First-principles data

* NH3/ε-TaN(10-11) (N-terminated surface): rev-vdW-DF2 (remark: this method missed its lab check) chemisorption or physisorption energy (negative if bound) -1.69 eV
* Hf(OMe)4 adsorbed on bare TiN(100), coverage 0.86 per nm², intact: vdW-DF2 (remark: the same calculation in r2SCAN+rVV10 missed its lab check; counts from the monomer, though the vapour can be largely dimers) E_slab+ads − E_slab − E_ads,free -2.85 eV
* CO2 adsorbed on hydroxylated monoclinic HfO2(-111), with 2.3 terminal OH, 2.3 bridging OH and 2.3 H2O per nm², coverage 0.76 per nm², intact: r²SCAN+rVV10 (remark: not checked against measurements) E_slab+ads − E_slab − E_ads,free -0.87 eV
* atomic Cl adsorbed on Mo/Si-terminated tetragonal MoSi2(110): rev-vdW-DF2 (remark: this method missed its lab check) chemisorption or physisorption energy (negative if bound) -3.73 eV, reaction energy of formation from gaseous HCl and gaseous H2 -1.45 eV